With r2SCAN with semicore states, we obtain for an O atom (bonded to 1 In and 2 Ga at 1.88 to 2.23 Å) in low-density amorphous InGaZnO4 (5.24 g/cm³) (defect-free, melt-quenched sample 1) (remark: such values missed their lab check; a learned potential made the glass) a ¹⁷O quadrupolar coupling constant C_Q of 4.60 MHz.
Calculations on an O atom (bonded to 1 In and 3 Zn; 3.16 Å from the defect) at interstitial H (charge -1; as H on metal; nearest metals Zn at 1.6 Å, In at 2.0 Å, Zn at 3.0 Å, Ga at 3.1 Å and Zn at 3.2 Å) in amorphous 5:1:6 indium-gallium-zinc oxide with HSE06 on r2SCAN geometries (remark: such values missed their lab check; a learned potential made the glass; usually not the lowest form at this charge) yield a ¹⁷O quadrupolar coupling constant C_Q of 2.44 MHz.